Task: estimate the r2SCAN+D3(BJ)-ATM result for Hf2S2SeTe3Zr (Cm).
Answer: E_f -1.38 eV atom⁻¹

Task: estimate the DFT (r2SCAN) result for ordered SrRhGe0.5Si0.5 (P4mm).
Answer: ρ(300 K) 23.8 μΩ-cm

Q: What does DFT (LDA) give for GeSbTe3 (R3m) (ε_[1-100] = -0.8%, uniaxial)?
A: The DOS within ~0.2 eV of E_F is 0.533 states/eV per atom, the strain energy E_s is 0.199 meV per atom and the uniaxial stress (tension positive) is -0.311 GPa.

Q: What does DFT (PBEsol) give for ordered Cd0.4Hg0.6S0.6Se0.4 (Imm2) ((001) in-plane biaxial strain of -2.4%)?
A: The frequency of the lowest Γ-point optical mode (negative values denote imaginary frequencies) is 19.64 cm-1.

Task: estimate the DFT (PBEsol) result for Ag3AlGa2O6 (C2/m) (constrained to the Na3AlGa2O6 lattice).
Answer: avg. NN distance r_NN 2.040 Å and mean Ag-site bond distance (CN = 6) 2.411 Å

Task: estimate the DFT (PBEsol) result for Na2GeBr4 (Cmmm) (on the lattice of Na2SnBr4).
Answer: frequency of the lowest Γ-point optical mode (negative values denote imaginary frequencies) -49.43 cm-1, one-third of the trace of the high-frequency dielectric tensor 3.642 and direction-averaged n(0) 1.909

Q: What does DFT (PBEsol) give for Ca2CrO6Sb (C2/m)?
A: The m_e* is 0.60 m₀.

Q: What does DFT (PBEsol) give for Nb7Cu (P4/mmm) (on the lattice of Nb7Au)?
A: The frequency of the lowest Γ-point optical mode (negative values denote imaginary frequencies) is 85.66 cm-1.